r2SCAN meta-GGA run on cubic Ru₃Ge₇ (Im3̄m) finished: bulk modulus = 147 GPa
r2SCAN+rVV10 run on cubic Ba₄SiP₄ (P4̄3n) finished: bulk modulus = 45 GPa
r2SCAN+rVV10 run on monoclinic CdSbS₂Br (C2/m) finished: bulk modulus = 40 GPa
r2SCAN meta-GGA run on BiInS2 (P21/m) finished: bulk modulus = 47 GPa
r2SCAN meta-GGA run on tetragonal AgCuZnSnTe₄ (I4̄) finished: bulk modulus = 47 GPa
r2SCAN meta-GGA run on tetragonal CaZr₂Rh₃ (P4/mmm) finished: bulk modulus = 114 GPa
r2SCAN meta-GGA run on orthorhombic ScPtZn (Cmcm) finished: bulk modulus = 133 GPa
r2SCAN+rVV10 run on KLaS2 (R-3m) finished: bulk modulus = 42 GPa